DFT-PBEsol run on tetragonal (P42/nmc) HfO2 with Y on 6.25% of the cation sites and compensating vacancies on 1.56% of the O sites, clamped to the polar phase's (111) plane at -2% biaxial strain, in its own lowest orientation, one quasi-random Hf30Y2O63 cell (remark: not checked against measurements; the tetragonal cell is distorted, and is tetragonal only on average) finished: smallest pseudocubic lattice constant = 5.068 Å, intermediate edge length of the pseudocubic cell = 5.087 Å, longest pseudocubic lattice constant = 5.205 Å
DFT (LDA) run on orthorhombic antipolar Hf0.5Zr0.5O2 (space group No. 61, Pbca) containing antimony on 18.8% of its cation sites and charge-balancing oxygen vacancies on 4.69% of its O sites, fully relaxed Hf13Zr13Sb6O61 supercell, one special quasi-random structure (remark: not checked against measurements; the antipolar phase is strongly distorted) finished: smallest pseudocubic lattice constant = 5.001 Å, intermediate edge length of the pseudocubic cell = 5.068 Å, longest pseudocubic lattice constant = 5.257 Å
DFT-PBEsol run on non-polar orthorhombic HfO2 (space group Pbcn) doped with 6.25 cat.% Si, film constrained in plane to the (001) net of the polar phase, biaxially strained by -2%, own lowest-energy orientation, alloy modeled by one Hf30Si2O64 SQS (remark: not checked against measurements) finished: smallest pseudocubic lattice constant = 4.888 Å, intermediate edge length of the pseudocubic cell = 5.159 Å, longest pseudocubic lattice constant = 5.614 Å
DFT (LDA) run on O-deficient, Er-doped monoclinic Hf0.5Zr0.5O2 (P21/c), 6.25% of cation sites holding Er and 1.56% of O sites empty for charge neutrality, film constrained in plane to the (111) net of the polar phase, biaxially strained by +2%, own lowest-energy orientation, alloy modeled by one Hf15Zr15Er2O63 SQS (remark: not checked against measurements) finished: smallest pseudocubic lattice constant = 4.930 Å, intermediate edge length of the pseudocubic cell = 5.077 Å, longest pseudocubic lattice constant = 5.286 Å
DFT (LDA) run on polar orthorhombic (Pca21) Hf0.5Zr0.5O2 with Ti on 6.25% of the cation sites, clamped to the polar phase's (001) plane at +1% biaxial strain, in its own lowest orientation, one quasi-random Hf15Zr15Ti2O64 cell (remark: not checked against measurements) finished: smallest pseudocubic lattice constant = 4.948 Å, intermediate edge length of the pseudocubic cell = 5.026 Å, longest pseudocubic lattice constant = 5.237 Å
DFT-PBEsol run on tetragonal (P42/nmc) Hf0.5Zr0.5O2:Sr with Sr at a cation-site fraction of 3.12% and compensating V_O at an O-site fraction of 1.56%, film constrained in plane to the (001) net of the polar phase, biaxially strained by -2%, own lowest-energy orientation, alloy modeled by one Zr16Hf15SrO63 SQS (remark: not checked against measurements) finished: smallest pseudocubic lattice constant = 4.939 Å, intermediate edge length of the pseudocubic cell = 5.148 Å, longest pseudocubic lattice constant = 5.199 Å
r2SCAN+rVV10 run on O-deficient, Ca-doped monoclinic HfO2 (P21/c), 6.25% of cation sites holding Ca and 3.12% of O sites empty for charge neutrality, film constrained in plane to the (111) net of the polar phase, biaxially strained by +2%, own lowest-energy orientation, alloy modeled by one Hf30Ca2O62 SQS (remark: not checked against measurements) finished: smallest pseudocubic lattice constant = 4.971 Å, intermediate edge length of the pseudocubic cell = 5.125 Å, longest pseudocubic lattice constant = 5.296 Å
DFT (r2SCAN) run on 3.12 cat.% La + 3.12 cat.% Y co-doped tetragonal Hf0.5Zr0.5O2 (P42/nmc) with compensating O vacancies on 1.56% of O sites, fully relaxed Hf15Zr15LaYO63 supercell, one special quasi-random structure (remark: not checked against measurements; the tetragonal cell is distorted, and is tetragonal only on average) finished: smallest pseudocubic lattice constant = 5.117 Å, intermediate edge length of the pseudocubic cell = 5.119 Å, longest pseudocubic lattice constant = 5.211 Å
r2SCAN+rVV10 run on Gd-substituted polar orthorhombic Hf0.5Zr0.5O2 with Gd on 6.25% of cation sites and 1.56% of the O sites vacant to compensate it, film constrained in plane to the (111) net of the polar phase, biaxially strained by +2%, own lowest-energy orientation, alloy modeled by one Hf15Zr15Gd2O63 SQS (remark: not checked against measurements) finished: smallest pseudocubic lattice constant = 5.103 Å, intermediate edge length of the pseudocubic cell = 5.128 Å, longest pseudocubic lattice constant = 5.309 Å
DFT (LDA) run on orthorhombic antipolar HfO2 (space group No. 61, Pbca) containing calcium on 3.12% of its cation sites and charge-balancing oxygen vacancies on 1.56% of its O sites, fully relaxed Hf31CaO63 supercell, one special quasi-random structure (remark: not checked against measurements) finished: smallest pseudocubic lattice constant = 4.952 Å, intermediate edge length of the pseudocubic cell = 5.022 Å, longest pseudocubic lattice constant = 5.182 Å
DFT-PBEsol run on non-polar orthorhombic HfO2 (space group Pbcn) doped with 25 cat.% Ti, fully relaxed Hf24Ti8O64 supercell, one special quasi-random structure (remark: not checked against measurements) finished: smallest pseudocubic lattice constant = 4.824 Å, intermediate edge length of the pseudocubic cell = 5.113 Å, longest pseudocubic lattice constant = 5.659 Å
DFT (r2SCAN) run on tetragonal (P42/nmc) Hf0.5Zr0.5O2:Lu with Lu at a cation-site fraction of 6.25% and compensating V_O at an O-site fraction of 1.56%, film constrained in plane to the (001) net of the polar phase, biaxially strained by -2%, own lowest-energy orientation, alloy modeled by one Hf15Zr15Lu2O63 SQS (remark: not checked against measurements) finished: smallest pseudocubic lattice constant = 4.960 Å, intermediate edge length of the pseudocubic cell = 5.131 Å, longest pseudocubic lattice constant = 5.166 Å